Simulation summary

DD-PBE0 on HSE06 geometries run on monoclinic HfO₂, nearest-neighbor Ba_Hf–Zr_Hf pair, charge -1, spin 1/2, about C1 symmetry, nucleus: Ba with 8 O at 2.38 to 3.28 Å, part of the defect, 4.43 Å from the atom with the most spin (remark: this charge is never the stable one) finished: e²qQ/h of ¹³⁷Ba = -118 MHz, Voronoi spin population of the atom = 0.023 electrons